DFT results

We ran r2SCAN+rVV10 on the band of the antisymmetric C-H stretch of CH3 bonded to N (the 3rd highest in wavenumber of 3 such; 2 modes per cell) at the reacting site after the step O-H* + Mo(NtBu)2(NMe2)2 → O-Mo(NtBu)2(NMe2)* + HNMe2 on α-cristobalite SiO2(101) with 4.9 single silanols per nm² (1.6 nm² cell) (remark: such values missed their lab check in r2SCAN+rVV10; the product may have lower forms) and found that its harmonic wavenumber (intensity-weighted mean) is 3023 cm-1, its anharmonic wavenumber (Morse estimate) is 2888 cm-1 and its harmonic wavenumber with D in place of H is 2237 cm-1. When a B substitutional on Si next to the C self-interstitial (B_Si–C_i) in 4H-SiC (4H polytype, charge +1, Cs symmetry, local vibrational mode: the 3rd highest of 5) is calculated with r²SCAN, the harmonic wavenumber is 1064 cm-1 and the harmonic wavenumber (¹⁰B in place of ¹¹B at the defect's B) is 1091 cm-1. We ran rev-vdW-DF2 on the band of the rock of CH3 bonded to Si (mixed with the antisymmetric Si-C stretch of CH3 bonded to Si; the 3rd highest in wavenumber of 3 such; 3 modes per cell) at the reacting site after the step Si-H* + SiMe3Cl → Si-SiMe3* + HCl on H–Si(100)(2×1) with one Si–H bond per dimer atom (1.2 nm² surface cell) (remark: the product may have lower forms) and found that its harmonic wavenumber (intensity-weighted mean) is 674 cm-1. We ran PBEsol at r2SCAN's lattice on a C substitutional on Si next to a Mg substitutional on Si (CSi–MgSi) in β-Si3N4 (charge -1, C1 symmetry, local vibrational mode: the 2nd highest of 3 found about its light atoms) (remark: further local modes may be missing) and found that its harmonic wavenumber is 1215 cm-1. When a C substitutional on Al next to interstitial H (C_Al–H_i) in α-Al2O3 (space group R-3c, #167) (charge +2, C1 symmetry, local vibrational mode: the 2nd highest of 6) is calculated with r²SCAN (remark: its lab check passed, but had no case like this; may depend on the cell's size and k-points), the harmonic wavenumber is 1479 cm-1 and the harmonic wavenumber (¹³C in place of ¹²C at the defect's C) is 1436 cm-1. We ran rev-vdW-DF2 on the band of the O-H stretch of hydrogen-bonded OH bonded to two Hf (one mode per cell) at the reacting site after the step O-H* + O-HfCl3* → (O)2HfCl2* + HCl (earlier: HfCl4 binds at O-H and loses Cl as HCl) on hydroxylated monoclinic HfO2(-111), with 2.3 terminal OH and 2.3 bridging OH per nm² (1.3 nm² cell) (remark: such values missed their lab check in r2SCAN+rVV10; the product may have lower forms) and found that its harmonic wavenumber is 2962 cm-1.